Computed values

formula; case; theory; remark; C_Q (e²qQ/h) of ¹⁷O [MHz]
amorphous InGaZnO4 with a low mass density of 5.53 g cm⁻³; "O atom (bonded to 1 Ga and 3 Zn; 2.89 Å from the defect) at an O vacancy holding one H (charge -1; as H on metal; the missing O was bonded to 1 In, 1 Ga and 1 Zn; nearest metals Zn at 1.8 Å, In at 2.4 Å, Ga at 2.8 Å, In at 2.9 Å and Zn at 3.0 Å)"; HSE06 on r2SCAN geometries; "such values missed their lab check; a learned potential made the glass; metals trap two of the electrons, and in HSE06 such forms are almost never as stable as charge +1; includes a lasting rearrangement of the glass; the sign means little, as η is near 1"; -2.00